DFT results

formula, system, functional, result
third intermediate in the aqueous oxidation of the Ge-Sn bond of GeF3-SnH3 (a cluster model of GeSn) by peracetic acid, "3 further explicit waters, etchant at 1 mol/L, multistep oxidation; at this point: with the bond broken and nothing in its place", ωB97M-V/SMD//B3LYP-D4, intrinsic atomic orbital charge on the central Ge 1.00 e; intrinsic atomic orbital charge on the leaving Sn 1.02 e
second intermediate in the aqueous oxidation of the Ge-Si bond of GeH2(SiH3)-SiH3 (a cluster model of SiGe) by H2O2 with F⁻, "3 further explicit waters, etchant at 1 mol/L, its parts already together, multistep oxidation; at this point: with the bond broken and nothing in its place", ωB97M-V/SMD//B3LYP-D4, intrinsic atomic orbital charge on the central Ge -0.43 e; intrinsic atomic orbital charge on the leaving Si 1.06 e